Calculations on Ir12Co2Ru (I4/m, no. 87) with PBEsol yield an atomic volume of 13.6 Å3/atom.